DFT results

Formula, System, Functional, Greatest force pulling the H back [eV/Å], Rise of the H at the greatest force [Å], Angle of its flight from the normal (as the H comes clear) [degrees], Kinetic energy of its lateral motion (as the H comes clear) [eV], Kinetic energy of the slab (as the H comes clear) [eV], Largest displacement in the slab (as the H comes clear) [Å]
β-Si3N4(0001) with 6.0 Si-H and 6.0 NH per nm², "recoil ejection of H from the surface, kick along the outward normal to the H atom, which has 1 H-Si bond to the surface and is outermost, 1.50 nm² cell at 0 K, one trajectory after a recoil of 4.375 eV", r2SCAN molecular dynamics, 2.90, 0.62, 31, 0.09, 0.03, 0.08
"Si(111), with one OH on each top Si atom", "recoil ejection of H from the surface, single recoil event of 5.394 eV, H knocked outward at 0° to the surface normal, starting 0.01 Å below the highest atom, 1 H-O bond to the substrate, 1.15 nm² supercell at 0 K", r2SCAN molecular dynamics, 5.48, 0.70, 57, 0.51, 0.29, 0.21
"Si0.5Ge0.5(100), with OH on each dimer's Si and H on its Ge, on alternate sides of the row", "recoil ejection of H from the surface, kick along the outward normal to the H atom, which has 1 H-O bond to the surface and is outermost, 1.22 nm² cell at 0 K, one trajectory after a recoil of 5.239 eV", r2SCAN molecular dynamics, 5.39, 0.62, 59, 0.48, 0.22, 0.20